First-principles data

Q: What does harmonic transition-state theory on r²SCAN+rVV10//rev-vdW-DF2 give for the reaction Ir(EtCp)(chd)* → Ir(EtCp)* + chd* on Ir(111) precovered with 3.7 NH per nm² (1.61 nm² cell, chd: 1,3-cyclohexadiene) (remark: the same calculation in rev-vdW-DF2 missed its lab check on clean surfaces' barriers; the layer has a lower arrangement that the search missed; the search may have missed a lower arrangement of the layer; DFT didn't follow the whole path; may be too fast, as any rise to the separated fragments isn't counted)?
A: The log10 of the forward rate constant in s⁻¹ (200 °C) is -3.3, the log10 of the forward rate constant in s⁻¹ (300 °C) is -0.3, the log10 of the forward rate constant in s⁻¹ (400 °C) is 1.8 and the log10 of the reaction probability per collision from the gas (300 °C, if the layer doesn't block it) is -8.4.

Task: estimate the harmonic transition-state theory on RPBE//rev-vdW-DF2 result for the reaction HCOOH* → COOH* + H* on Ru(0001) precovered with 2.9 TMM per nm² (1.02 nm² cell, tmm: trimethylenemethane) (remark: the barrier may be far too high, as the top wasn't joined to the reactant; no saddle, as the path falls straight to the products; the reactant is unbound in this method, so this means little).
Answer: log10 of the forward rate constant in s⁻¹ (200 °C) 9.9, log10 of the forward rate constant in s⁻¹ (300 °C) 10.4 and log10 of the forward rate constant in s⁻¹ (400 °C) 10.8

Q: What does harmonic transition-state theory on r²SCAN+rVV10//rev-vdW-DF2 give for *CH3CH2I → *CH2CH2I + *H on Rh(111) predosed with chlorine to 6.0 atoms nm⁻² (1.01 nm² cell) (remark: the same calculation in rev-vdW-DF2 missed its lab check on clean surfaces' barriers; the slab's lower magnetic state isn't used)?
A: The log10 of the forward rate constant in s⁻¹ (200 °C) is 1.2, the log10 of the forward rate constant in s⁻¹ (300 °C) is 3.1, the log10 of the forward rate constant in s⁻¹ (400 °C) is 4.4 and the log10 of the backward rate constant in s⁻¹ (300 °C, per site at unit coverages) is 8.4.